Within r²SCAN, HfNbTiN3 (I4mm) is found to have a calculated band gap of 0.0 eV.